Computed values

GGA-PBEsol run on Sn5GeSe12 in C2 finished: effective mass of electrons = 0.21 m0
WC run on MgCs4P2 in R-3m finished: formation enthalpy = -0.46 eV/atom
HSE run on SnGa2Ca(001) surface in Pnma, 11.3-Å-thick slab finished: work function = 4.15 eV
HSE run on silver aluminum sulfide (AgAlS2) in Pna21, (100)-oriented surface, 6.6-Å-thick slab finished: electron affinity = 3.05 eV
PBEsol+D3 run on Cd2Zn6S5Se3 in P3m1, neutral S vacancy (site 5 of 5), 48-atom cell, from the pure elements (remark: doubtful: it includes the strain energy of another functional's geometry) finished: defect formation enthalpy ΔHf = 4.43 eV
HSE run on MgTiGa2 in P4/mmm, neutral Ti-on-Ga antisite, 32-atom cell, from the pure elements (remark: doubtful: it includes the strain energy of another functional's geometry) finished: defect formation enthalpy ΔHf = 0.93 eV
DFT-LDA run on Sn4Ni2Co in R-3m, Zn_Ni, 1 out of 8 (remark: doubtful: it includes the strain energy of another functional's geometry) finished: substitutional energy = 0.47 eV
DFT-LDA run on Ni5SnSe2 in I4/mmm, sheet, 1 layer finished: work function = 4.87 eV
r²SCAN run on Al5W in P6322, Hg_Al (site 1 of 3), 1 out of 30 finished: electronic DOS in a window of about ±0.4 eV centered on the Fermi energy = 0.198 states/eV per atom
GGA-PBEsol run on VMn2S4(001) surface in C2/m, 10.4-Å-thick slab finished: average nearest-neighbor distance = 2.223 Å, separation of the film's two opposite outermost atomic planes = 9.742 Å, shortest interatomic contact = 2.147 Å
GGA-PBEsol run on Pd5Fe, (010) surface slab, thickness of about 11 Å, with substitution of the outermost Pd by Pt finished: average nearest-neighbor distance = 2.645 Å, vertical distance between the top and bottom atoms = 9.416 Å, separation between a replacement atom and the closest atom in the rest of the thin film = 2.607 Å
r²SCAN run on AlGa2Hf2 in P4/mbm finished: unit cell dimension a = 6.639 Å, c lattice constant = 4.016 Å
r2SCANh run on monocalcium aluminate (CaAl2O4) in P21/m finished: computed largest energy gap near the Fermi level = 6.651 eV, computed energy of the lowest unoccupied state relative to the highest occupied state = 6.651 eV
TM run on WTi2B2(100) surface in P4/mbm, 9.0-Å-thick slab (remark: doubtful: it includes the strain energy of another functional's geometry) finished: E_surf = 3.88 J m-2
vdW-DF3-opt1 run on YScIrZn in F-43m, (110) surface, 9.5 Å film (remark: doubtful: it includes the strain energy of another functional's geometry) finished: E_surf = 1.33 J m-2
r2SCAN+SOC run on uranium oxysulfide (UOS) in P4/nmm, (100)-oriented surface, 3.7-Å-thick slab (remark: doubtful: it includes the strain energy of another functional's geometry) finished: E_surf = 0.48 J m-2
r²SCAN run on Zr3C2(11-20) surface in R-3m, 9.9-Å-thick slab finished: E_surf = 2.66 J m-2
GGA-PBEsol run on CoLa2Ba2Te2O12 in R-3 (remark: doubtful) finished: computed largest energy gap near the Fermi level = 0.496 eV
r²SCAN run on SnZnRh(110) surface in F-43m, 8.6-Å-thick slab finished: work function = 4.42 eV
OFR2 run on Ti6N2O in P-31m finished: electronic DOS in a window of about ±0.4 eV centered on the Fermi energy = 0.702 states/eV per atom
DFT-LDA run on In2Sc2La2O in I4/mmm, V_O (q = 0), 35-site supercell, all Δμ = 0 relative to the elemental phases (remark: doubtful: it includes the strain energy of another functional's geometry) finished: defect formation enthalpy ΔHf = 6.79 eV
PET-OMat-S+D3(BJ) (machine-learned potential) run on SbSeCl in R-3m, Pb_Sb, 1 out of 8 finished: substitutional energy = -0.27 eV
HSE run on Mn2Rh3Ge, (010) film, about 13 Å thick (on the ordered crystal's own axes), with Fe for the outermost Mn finished: electronic DOS in a window of about ±0.2 eV centered on the Fermi energy = 0.200 states/eV per atom, electron spin polarization in an energy window around EF = 25.41 %, largest local magnetic moment (spin contribution) = 4.186 Bohr magnetons
MACE-MPA-0 (machine-learned potential) run on Ga4In3P7 in R3m, P_Ga (q = 0) (site 1 of 4), 42-site supercell, all Δμ = 0 relative to the elemental phases finished: defect formation enthalpy ΔHf = 2.08 eV